According to r2SCAN+rVV10, the reaction Ta-O + H2S → Ta-SH + H-O of one molecule with one Ta-O bond in glassy Ta2O5 (at one 1.84 Å bond picked for a low transition state, with the attacked Ta bonded to 6 O, and the leaving O to 2 Ta at an angle of 141° to the bond, in the product) (remark: a learned potential made the glass; other bonds change too; the attacked bond doesn't fully break) has a QTAIM charge of the attacked Ta center of 2.94 e, a Bader charge on the leaving O atom of -1.28 e, a net Bader charge on the reacting molecule's S of -0.39 e and a transferred-H Bader charge of 0.66 e.